Computed values

Task: estimate the PBEsol + defect scattering theory result for S at an interstitial site (S(i)) in Ta in Im-3m.
Answer: residual resistivity in the dilute limit 7.20 μΩ cm per at.%